Calculated properties

At the r²SCAN level, B substituting for Si (site 3 of 5) in GeSi5 [Cc] (1 in 60) shows a lattice constant a of 6.679 Å, a lattice constant b of 11.57 Å, a c-axis length of 6.682 Å, an avg. dopant–NN distance (4 neighbors) of 2.080 Å and a relative variation of the volume per atom of -1.264 %.

At the r²SCAN level, N on the O site (NO) in Fr2WOCl5 [I4mm, No. 107] (substituted fraction x = 1/4) shows a lattice constant a of 7.194 Å, a c-axis length of 10.94 Å, an average nearest-neighbor distance at the doped site of 1.681 Å and a relative variation of the volume per atom of 0.057 %.

According to HSE06, Se on the O site (Se_O) (2-fold site) in MgVO3 [Cmcm, No. 63] (substituted fraction x = 1/18) has a lattice constant a of 5.251 Å, a lattice constant b of 10.41 Å, a c-axis length of 5.202 Å, an average nearest-neighbor distance at the doped site of 2.187 Å and a relative variation of the volume per atom of 2.861 %.

According to PBEsol, Ga on the Ge site (GaGe) (next to 1 S and 5 Te) in Ge6SSeTe4 [Pm, No. 6] (substituted fraction x = 1/24) has a lattice constant a of 7.313 Å, a lattice constant b of 4.068 Å, a c-axis length of 9.953 Å, an avg. dopant–NN distance (6 neighbors) of 2.922 Å and a relative variation of the volume per atom of -0.445 %.